compound; system; functional; remark; a_iso(¹¹⁵In) [MHz]; principal ¹¹⁵In hyperfine coupling constant of least magnitude [MHz]; ¹¹⁵In A-tensor principal value (middle by absolute value) [MHz]; largest-magnitude principal value of the ¹¹⁵In hyperfine tensor [MHz]
low-density a-InGaZnO4 (ρ = 4.75 g/cm³); "In atom (neighbours O at 2.02, 2.04, 2.16, 2.21 and 2.41 Å; nearest metal Ga at 3.11 Å; 4.9 Å from the defect) at an O vacancy (charge +1; the missing O was bonded to 1 In and 3 Zn; nearest metals In at 2.1 Å, Zn at 2.1 Å, Zn at 2.4 Å, Zn at 3.0 Å and Zn at 3.1 Å)"; HSE06 on r²SCAN geometries; "not checked against measurements; a learned potential made the glass; it may ionize in a larger cell; this method's Ga and In couplings were 30 to 70% too small in two measured radicals; the isotropic part lacks core polarization; this form is never the stable one in HSE06"; 116; 112; 112; 123